Simulation summary

| Formula | Space group | System | Theory | Ionization energy [eV] |
|---|---|---|---|---|
| Zn2Si2AsP3 | C2 | (11-1) surface, ending in ZnSiAsP over ZnP, from the bulk band edges | hybrid DFT (HSE06) | 5.71 |
| Sr2Sn(Se4)(OH)6·6H2O | P-1 | (010) surface, ending in H over half a plane of O and H, from the bulk band edges | r2SCAN+rVV10 | 4.90 |
| ZnAgLaAs2(10-12) surface | P3m1 | outermost layer As, subsurface Zn, from the bulk band edges | hybrid DFT (HSE06) | 4.33 |
| Cu(O2)F3 | P2/m | (001) surface, ending in O over O, from the bulk band edges | r2SCAN+rVV10 | 7.12 |
| KNOF2(100) surface | Pnma | outermost layer N, subsurface O, from the bulk band edges | DFT (r2SCAN) | 6.69 |
| Ga4SbAs3(100) surface | P-43m | outermost layer half a layer of As, subsurface 2 Ga, from the bulk band edges | hybrid DFT (HSE06) | 5.19 |
| Ga4As3P(100) surface | P-43m | outermost layer half a layer of Ga, subsurface AsP, from the bulk band edges | DFT (r2SCAN) | 4.87 |
| SnPtO4(100) surface | I4_1md | outermost layer O, subsurface PtSnO2, from the bulk band edges | hybrid DFT (HSE06) | 8.23 |